DFT results

* BaAsF (Cmcm, orthorhombic), 300 K: r²SCAN+rVV10 third- to second-order force ratio F$_3$/F$_2$ in percent at classical thermal displacements 26, % of heat-carrying phonon scattering from 4ph processes 12, percentage of lattice thermal conductivity from wave-like tunnelling 3